Q: What does BEEF-vdW give for neutral interstitial zinc in ZnCr₂Te₄ [Fd3̄m] (28-atom cell, chemical potentials of the pure elements) (remark: doubtful: it includes the strain energy of another functional's geometry)?
A: The defect formation energy is 1.34 eV.

Task: estimate the AM05 result for the (101) surface of BaLa2O2 [I4/mmm] (12.2 Å film).
Answer: work function 0.63 eV

Q: What does PBEsol give for neutral interstitial oxygen in K₃CrO₈ [I4̄2m] (24-atom cell, chemical potentials of the pure elements)?
A: The defect formation energy is 1.01 eV.

Q: What does PET-MAD-S 1.6+D3(BJ) (machine-learned potential) give for the (100) In₂GaP₂Sb surface [I4̄m2] (slab thickness = 10.5 Å)?
A: The surface energy is 0.69 J/m².